[r2SCAN meta-GGA] B2 YCu, neutral antisite copper on the yttrium sublattice, 32-atom simulation cell: average outward displacement of the defect's nearest neighbors = 0.073 Å, largest atomic shift in the host crystal = 0.395 Å
[DFT (PBE)] CdCu3O4 (No. 156), neutral vacancy on the copper sublattice (site 3 of 3), 32-atom simulation cell: average outward displacement of the defect's nearest neighbors = 0.230 Å, largest atomic shift in the host crystal = 0.289 Å
[DFT (PBEsol)] Cd2HgS2Te (No. 156), neutral vacancy on the cadmium sublattice (next to 1 S and 3 Te), 24-atom simulation cell: average outward displacement of the defect's nearest neighbors = -0.364 Å, largest atomic shift in the host crystal = 0.393 Å
[DFT (PBEsol)] hcp Al (No. 194), neutral vacancy, 48-atom simulation cell: average outward displacement of the defect's nearest neighbors = -0.044 Å, largest atomic shift in the host crystal = 0.049 Å
[r2SCAN meta-GGA] rocksalt ZrN (No. 225), neutral vacancy on the zirconium sublattice, 32-atom simulation cell: average outward displacement of the defect's nearest neighbors = 0.072 Å, largest atomic shift in the host crystal = 0.072 Å
[DFT (PBEsol)] ordered Mg0.2Zn0.8O (No. 8), neutral vacancy on the zinc sublattice (site 3 of 4), 30-atom simulation cell: average outward displacement of the defect's nearest neighbors = 0.208 Å, largest atomic shift in the host crystal = 0.237 Å
[DFT (PBE)] ordered In0.25Ga0.25Al0.5N (No. 111), neutral antisite aluminum on the indium sublattice, 32-atom simulation cell: average outward displacement of the defect's nearest neighbors = -0.201 Å, largest atomic shift in the host crystal = 0.201 Å
[DFT (PBEsol)] NbVC (No. 156), neutral antisite vanadium on the niobium sublattice, 27-atom simulation cell: average outward displacement of the defect's nearest neighbors = -0.030 Å, largest atomic shift in the host crystal = 0.032 Å
[r²SCAN+D3(BJ)] ZrPtSe3Te (No. 156), neutral antisite zirconium on the platinum sublattice, 24-atom simulation cell: average outward displacement of the defect's nearest neighbors = 0.167 Å, largest atomic shift in the host crystal = 0.214 Å
[r2SCAN meta-GGA] ordered CdSnAs0.5P1.5 (No. 5), neutral antisite arsenic on the cadmium sublattice, 32-atom simulation cell: average outward displacement of the defect's nearest neighbors = -0.051 Å, largest atomic shift in the host crystal = 0.306 Å
[PBE+D3(BJ)] ordered MoS0.5Se1.5 (No. 156), neutral antisite selenium on the molybdenum sublattice (next to 3 S and 3 Se), 24-atom simulation cell: average outward displacement of the defect's nearest neighbors = 0.089 Å, largest atomic shift in the host crystal = 0.193 Å
[r2SCAN meta-GGA] Al4BAs5 (No. 8), neutral vacancy on the arsenic sublattice (site 2 of 5), 30-atom simulation cell: average outward displacement of the defect's nearest neighbors = 0.406 Å, largest atomic shift in the host crystal = 0.637 Å
[DFT (PBEsol)] B3 AlAs, neutral vacancy on the aluminum sublattice, 32-atom simulation cell: average outward displacement of the defect's nearest neighbors = -0.171 Å, largest atomic shift in the host crystal = 0.171 Å
[DFT (PBEsol)] MgHfO3 (No. 161), neutral vacancy on the oxygen sublattice, 40-atom simulation cell: average outward displacement of the defect's nearest neighbors = -0.007 Å, largest atomic shift in the host crystal = 0.063 Å
[DFT (PBEsol)] WMo (Cmme), neutral W-on-Mo antisite, 36-atom cell: average outward displacement of the defect's nearest neighbors = 0.002 Å, largest atomic shift in the host crystal = 0.003 Å
[r²SCAN+D3(BJ)] Hf2SSe2Te (Pm), neutral Se vacancy (site 1 of 2), 24-atom cell: average outward displacement of the defect's nearest neighbors = 0.360 Å, largest atomic shift in the host crystal = 0.373 Å
[PBE+D3(BJ)] Sb6STe8 (No. 2), neutral vacancy on the antimony sublattice (next to 6 Te), 30-atom simulation cell: average outward displacement of the defect's nearest neighbors = -0.123 Å, largest atomic shift in the host crystal = 0.209 Å
[DFT (PBEsol)] GaAl3O6 (R3), neutral Al vacancy (site 3 of 3), 40-atom cell: average outward displacement of the defect's nearest neighbors = 0.166 Å, largest atomic shift in the host crystal = 0.310 Å
[DFT (PBEsol)] Ga4Al4P3As5 (Pm), neutral Al-on-As antisite (site 1 of 5), 32-atom cell: average outward displacement of the defect's nearest neighbors = 0.083 Å, largest atomic shift in the host crystal = 0.159 Å
[DFT (PBEsol)] W2MoSi6 (No. 69), neutral vacancy on the silicon sublattice (next to 1 Mo, 5 Si and 4 W), 27-atom simulation cell: average outward displacement of the defect's nearest neighbors = -0.012 Å, largest atomic shift in the host crystal = 0.126 Å
[DFT (PBEsol)] Ti3Co4Al5 (No. 6), neutral vacancy on the aluminum sublattice (site 2 of 5), 24-atom simulation cell: average outward displacement of the defect's nearest neighbors = -0.025 Å, largest atomic shift in the host crystal = 0.536 Å
[DFT (PBEsol)] inverse Heusler Mn2RuSi, neutral antisite ruthenium on the silicon sublattice, 32-atom simulation cell (remark: doubtful): average outward displacement of the defect's nearest neighbors = 0.059 Å, largest atomic shift in the host crystal = 0.089 Å
[DFT (PBEsol)] In3GaPAs3 (R3m), neutral As-on-Ga antisite, 32-atom cell: average outward displacement of the defect's nearest neighbors = 0.072 Å, largest atomic shift in the host crystal = 0.134 Å
[r2SCAN meta-GGA] ordered InP0.75As0.25 (No. 121), neutral vacancy on the phosphorus sublattice (site 2 of 2), 32-atom simulation cell: average outward displacement of the defect's nearest neighbors = -0.198 Å, largest atomic shift in the host crystal = 0.211 Å
[r2SCAN meta-GGA] ordered WSi1.5Ge0.5 (No. 38), neutral antisite silicon on the tungsten sublattice (next to 2 Ge and 8 Si), 36-atom simulation cell: average outward displacement of the defect's nearest neighbors = 0.032 Å, largest atomic shift in the host crystal = 0.064 Å
[DFT (PBEsol)] SnSi3C4 (P3m1), neutral Si-on-C antisite (site 3 of 4), under -1.5% of biaxial strain in the (0001) plane (on the ordered crystal's own axes), 32-atom cell: average outward displacement of the defect's nearest neighbors = 0.220 Å, largest atomic shift in the host crystal = 0.289 Å
[DFT (PBEsol)] LaNi2B2C (No. 139), neutral vacancy on the lanthanum sublattice, 30-atom simulation cell: average outward displacement of the defect's nearest neighbors = 0.011 Å, largest atomic shift in the host crystal = 0.064 Å
[DFT (PBEsol)] cubic CuSe2, neutral vacancy on the selenium sublattice, 24-atom simulation cell: average outward displacement of the defect's nearest neighbors = 0.092 Å, largest atomic shift in the host crystal = 0.137 Å
[DFT (PBEsol)] Cd2HgS3 (No. 119), neutral antisite sulfur on the mercury sublattice, 30-atom supercell at +1% (001) epitaxial strain: average outward displacement of the defect's nearest neighbors = -0.030 Å, largest atomic shift in the host crystal = 0.298 Å
[DFT (PBE)] ordered Cs0.5Rb0.5Cl0.75Br0.25 (No. 25), neutral vacancy on the chlorine sublattice (next to 2 Br, 4 Cl, 4 Cs and 4 Rb), in-plane biaxial strain of +0.8%, (100)-oriented ({110} in the tetragonal setting), supercell size 32 atoms: average outward displacement of the defect's nearest neighbors = 0.019 Å, largest atomic shift in the host crystal = 0.053 Å
[DFT (PBEsol)] SnSi2C3 (No. 156), neutral antisite carbon on the silicon sublattice (site 2 of 2), 54-atom simulation cell: average outward displacement of the defect's nearest neighbors = -0.219 Å, largest atomic shift in the host crystal = 0.221 Å
[DFT (PBE)] MgZnO2 (P3m1), neutral Mg-on-Zn antisite (site 1 of 3), 36-atom cell: average outward displacement of the defect's nearest neighbors = -0.021 Å, largest atomic shift in the host crystal = 0.049 Å